Al₄SbPAs₂ in Pm, #6, +1.5% uniaxial strain along [001] by DFT-PBE => lowest optical-branch frequency at the BZ center (negative for an imaginary mode) 59.74 cm-1
KNaZn₂F₆ in Fm-3m, #225, at 9 GPa by DFT-PBE => lowest optical-branch frequency at the BZ center (negative for an imaginary mode) -133.2 cm-1
Rh2O3 in R-3c, +3% biaxial strain in the (0001) plane by PET-OMat-S (machine-learned potential) => lowest optical-branch frequency at the BZ center (negative for an imaginary mode) 176.3 cm-1
Sn3Si3C2 in P3m1 by PET-OMat-S (machine-learned potential) => lowest optical-branch frequency at the BZ center (negative for an imaginary mode) -28.51 cm-1
LiBO2 in P21/c, -0.75% uniaxial strain along [001] by DFT-PBEsol => lowest optical-branch frequency at the BZ center (negative for an imaginary mode) 101.7 cm-1, mean clamped-ion dielectric constant 2.667, n_avg (long-wavelength limit, mean over directions) 1.633
δ-TiCu in P4/mmm, +3.6% uniaxial strain along [100], other dimensions held by DFT-r2SCAN => lowest optical-branch frequency at the BZ center (negative for an imaginary mode) 193.2 cm-1
YInN2 in I41/amd by MACE-MPA-0+D3(BJ) (machine-learned potential) => lowest optical-branch frequency at the BZ center (negative for an imaginary mode) 113.1 cm-1
BiSbSeTe₂, free-standing 2D crystal, +1% biaxial strain in its plane by PET-OMat-S (machine-learned potential) => lowest optical-branch frequency at the BZ center (negative for an imaginary mode) 39.02 cm-1
HgGa2Te4 in I-4 by DFT-PBE => lowest optical-branch frequency at the BZ center (negative for an imaginary mode) 40.59 cm-1
Y2In3BN6 in Cm by PET-MAD-S 1.6 (machine-learned potential) => lowest optical-branch frequency at the BZ center (negative for an imaginary mode) -598.8 cm-1
La2Ni8ZnGa in P-6m2 by MACE-MPA-0 (machine-learned potential) => lowest optical-branch frequency at the BZ center (negative for an imaginary mode) 54.13 cm-1
KLaZr₂O₆ in P4/mmm, #123 by SevenNet-0 (machine-learned potential) => lowest optical-branch frequency at the BZ center (negative for an imaginary mode) -82.75 cm-1
ReC₂ in P6₃/mmc, #194 by DFT-PBEsol => lowest optical-branch frequency at the BZ center (negative for an imaginary mode) -65.23 cm-1
InGaAlP₃ in Cm, #8, -3% uniaxial strain along [010] by DFT-PBE => lowest optical-branch frequency at the BZ center (negative for an imaginary mode) 79.04 cm-1, mean clamped-ion dielectric constant 9.873, n_avg (long-wavelength limit, mean over directions) 3.142
cubic tripotassium antimonide, at 1 GPa by DFT-r2SCAN => lowest optical-branch frequency at the BZ center (negative for an imaginary mode) 71.92 cm-1
Ba₆GaN₅ in P6₃/mcm, #193 by MACE-MPA-0 (machine-learned potential) => lowest optical-branch frequency at the BZ center (negative for an imaginary mode) 25.84 cm-1
Rb₂NiTe₂ in Immm, #71 by MACE-MPA-0 (machine-learned potential) => lowest optical-branch frequency at the BZ center (negative for an imaginary mode) 44.04 cm-1
ScGaAl2O6 in R3, +3% biaxial strain in the (0001) plane by DFT-PBE => lowest optical-branch frequency at the BZ center (negative for an imaginary mode) 174.2 cm-1
K2CdZnP2 in P-6m2 by PET-MAD-S 1.6 (machine-learned potential) => lowest optical-branch frequency at the BZ center (negative for an imaginary mode) 55.14 cm-1
Mn₂NiGaN in P4/mmm, #123 by DFT (LDA) => lowest optical-branch frequency at the BZ center (negative for an imaginary mode) 99.60 cm-1
In₂Ga₂AlP₅ in R3m, #160 by PET-OMat-S (machine-learned potential) => lowest optical-branch frequency at the BZ center (negative for an imaginary mode) 41.52 cm-1
Sr₂ZrTiO₆ in P4mm, #99 by DFT (LDA) => lowest optical-branch frequency at the BZ center (negative for an imaginary mode) -55.91 cm-1, mean clamped-ion dielectric constant 5.176, n_avg (long-wavelength limit, mean over directions) 2.275, extraordinary minus ordinary refractive index -0.064
Sc4YN5 in I4/mmm by PET-OMAD-S (machine-learned potential) => lowest optical-branch frequency at the BZ center (negative for an imaginary mode) 135.2 cm-1
Ti6GaPb in P-6m2 by PET-OMat-S (machine-learned potential) => lowest optical-branch frequency at the BZ center (negative for an imaginary mode) 95.96 cm-1
Li3Ag in Fm-3m by PBE+D3 => lowest optical-branch frequency at the BZ center (negative for an imaginary mode) 187.1 cm-1
PtInAl in F-43m, +3.6% biaxial strain in the (001) plane, other dimensions held by PET-OMat-S (machine-learned potential) => lowest optical-branch frequency at the BZ center (negative for an imaginary mode) 127.8 cm-1
KMnH₃ in Pm-3m, #221 by DFT-PBEsol => lowest optical-branch frequency at the BZ center (negative for an imaginary mode) 190.4 cm-1
W2IrCu in Pmm2 by DFT-PBE => lowest optical-branch frequency at the BZ center (negative for an imaginary mode) 80.95 cm-1
Mg₂CdZnO₄ in P4mm, #99 by MACE-MPA-0 (machine-learned potential) => lowest optical-branch frequency at the BZ center (negative for an imaginary mode) 81.08 cm-1
HfSSe in P3m1, #156, -2.4% biaxial strain in the (0001) plane by PBE+D3(BJ) => lowest optical-branch frequency at the BZ center (negative for an imaginary mode) 109.0 cm-1
boron nitride in P-6m2, #187 by DFT (LDA) => lowest optical-branch frequency at the BZ center (negative for an imaginary mode) 52.63 cm-1
Ir₃Si in Pm-3m, #221, on the lattice of Ni3Si by DFT-r2SCAN => lowest optical-branch frequency at the BZ center (negative for an imaginary mode) 183.4 cm-1